First-principles data

compound	case	theory	remark	result
amorphous HfO2 film surface with an areal OH density of 6.7/nm²	reaction C6H9* + H* → BuCCH at a full inhibitor layer of 1-hexyne (bound by BuCCH + OH* → C6H9* + H2O; 5.0 per nm²), cell footprint 1.19 nm²	r2SCAN+rVV10	one patch of a glass that a learned potential made; the reference surface relaxed to a lower form	q_B(reacting O, TS) from Bader charge analysis -1.27 e; q_B(reacting Hf, TS) from Bader charge analysis 2.68 e; q_B(reacting H, TS) from Bader charge analysis 0.45 e; q_B(reacting C, TS) from Bader charge analysis -0.09 e
amorphous SiO2 film surface with an areal OH density of 4.1/nm²	reaction O-H* + TiCl4 → O-TiCl3* + HCl at a full inhibitor layer of bis(dimethylamino)dimethylsilane (bound by SiMe2(NMe2)2 + H* → SiC4H12N* + C2H7N; 2.1 per nm²), cell footprint 1.45 nm²	r2SCAN+rVV10	one patch of a glass that a learned potential made; the slab has a lower form	q_B(reacting O, TS) from Bader charge analysis -1.44 e; q_B(reacting H, TS) from Bader charge analysis 0.47 e; q_B(reacting Ti, TS) from Bader charge analysis 2.13 e; q_B(reacting Cl, TS) from Bader charge analysis -0.51 e
amorphous Al2O3 film surface with an areal OH density of 7.2/nm²	reaction O-[C4H12NSi]* + WCl5 → O-WCl4* + [C4H12NSi]Cl at a full inhibitor layer of bis(dimethylamino)dimethylsilane (bound by SiMe2(NMe2)2 + H* → SiC4H12N* + C2H7N; 1.8 per nm²), less one molecule per cell,, cell footprint 1.11 nm²	r2SCAN+rVV10	an unconfirmed saddle; one patch of a glass that a learned potential made; other bonds change too; the slab has a lower form	q_B(reacting O, TS) from Bader charge analysis -1.15 e; q_B(reacting Si, TS) from Bader charge analysis 3.00 e; q_B(reacting W, TS) from Bader charge analysis 2.40 e; q_B(reacting Cl, TS) from Bader charge analysis -0.70 e
amorphous Ta2O5 film surface with an areal OH density of 4.7/nm²	reaction O-H* + Ru(tmm)(CO)3 → O-Ru(CO)3(tmm·H)* (Ru(tmm)(CO)3 = tricarbonyl(trimethylenemethane)ruthenium) at a full inhibitor layer of ethanol (bound by EtOH + OH* → C2H5O* + H2O; 4.7 per nm²), less one molecule per cell,, cell footprint 1.27 nm²	r2SCAN+rVV10	one patch of a glass that a learned potential made; the slab has a lower form	q_B(reacting O, TS) from Bader charge analysis -1.25 e; q_B(reacting H, TS) from Bader charge analysis 0.37 e; q_B(reacting Ru, TS) from Bader charge analysis 0.95 e; q_B(reacting C, TS) from Bader charge analysis -0.32 e